First-principles data

At the RPBE//r²SCAN+rVV10 level, the reaction O-Zr(C5H5)(NMe2)2* + NH3 → O-Zr(C5H5)(NH2)(NMe2)* + HNMe2 (co-reactant's ligand exchange; following O-H* + ZrCp(NMe2)3 → O-Zr(C5H5)(NMe2)2* + HNMe2; the grafted Zr is bonded to one O of the surface) on α-cristobalite SiO2(101) surface with a single-silanol density of 4.9 nm⁻² (1.63 nm² cell) (remark: not checked against measurements; other bonds change too) shows a reaction energy ΔE, separated reactants → separated products of -0.13 eV, a reaction energy from separated reactants to adsorbed products, before desorption of 0.45 eV and an energy required to desorb the gaseous product of -0.58 eV.
According to ωB97M-V//ωB97X-D3(BJ), the gas-phase dissociative electron attachment e⁻ + CH2Br → CH2 + Br⁻ (remark: not checked against measurements) has a thermochemical threshold Eth(0 K) of 0.12 eV.